First-principles data

chalcopyrite-type zinc silicon phosphide
functional: WC
formation energy: -0.3 eV/atom
measured: formation enthalpy = -123.9 kJ/mol

Li2CuAs (space group F-43m)
functional: hybrid DFT (HSE06)
remark: doubtful: it includes the strain energy of another functional's geometry
formation energy: -0.6 eV/atom

Y2CuGe (space group Amm2)
functional: PET-OMAD-S (machine-learned potential)
formation energy: -0.6 eV/atom

CaMgPd2Zn (space group I-4m2)
functional: AM05
remark: doubtful: it includes the strain energy of another functional's geometry
formation energy: -0.5 eV/atom

Ag3BiS4 (space group C2/m)
functional: LAK
remark: doubtful: it includes the strain energy of another functional's geometry
formation energy: -0.2 eV/atom

WNi3Cu2 (space group P4/mmm)
functional: TPSS
remark: doubtful: it includes the strain energy of another functional's geometry
formation energy: 0.0 eV/atom

Sr2Pd3Ge (space group R-3m)
functional: DFT (r2SCAN)
formation energy: -0.7 eV/atom

SrPbS2 (space group R-3m)
functional: DFT (LDA)
remark: doubtful: it includes the strain energy of another functional's geometry
formation energy: -1.4 eV/atom

Ga2Al5P4Bi3 (space group R3m)
functional: r2SCAN+SOC
remark: doubtful: it includes the strain energy of another functional's geometry
formation energy: -0.3 eV/atom

BaSBr (space group Immm)
functional: optPBE-vdW
formation energy: -2.1 eV/atom

K2SnSeTe (space group P2_1/m)
functional: BEEF-vdW
formation energy: -0.9 eV/atom

CsTlCuAgBr3Cl (space group P1)
functional: DFT (r2SCAN)
formation energy: -1.1 eV/atom

Ta2C (space group P-31m)
functional: DFT (r2SCAN)
formation energy: -0.7 eV/atom
measured: Ta2C (P-3m1): formation enthalpy = -47.2 kcal/mol (298 K)

PdAg (space group P-6m2)
functional: BEEF-vdW
formation energy: -0.1 eV/atom

CdAl2SeTe3 (space group P1)
functional: vdW-DF-cx
remark: doubtful: it includes the strain energy of another functional's geometry
formation energy: -0.5 eV/atom

CaCu2GaAl (space group I-4m2)
functional: PBEsol+D3(BJ)
formation energy: -0.3 eV/atom

Ga4Al2Sb3As3 (space group P-4m2)
functional: LAK
remark: doubtful: it includes the strain energy of another functional's geometry
formation energy: -0.3 eV/atom

MnRuAuAl (space group F-43m)
functional: PET-OMat-S (machine-learned potential)
formation energy: -0.2 eV/atom

HfVPtS6 (space group P3m1)
functional: r2SCAN+rVV10
formation energy: -1.1 eV/atom

HfW2C2 (space group Immm)
functional: SevenNet-l3i5 (machine-learned potential)
formation energy: -0.3 eV/atom

SrZnAgSn2 (space group I-4m2)
functional: r2SCAN+D3(BJ)
formation energy: -0.4 eV/atom

Ta2Re2S7Se (space group P3m1)
functional: rVV10
formation energy: -0.7 eV/atom

Sr2Ca (space group R-3m)
functional: OFR2
remark: doubtful: it includes the strain energy of another functional's geometry
formation energy: 0.0 eV/atom

Zr2PdAu (space group P4/mmm)
functional: hybrid DFT (HSE06)
remark: doubtful: it includes the strain energy of another functional's geometry
formation energy: -0.5 eV/atom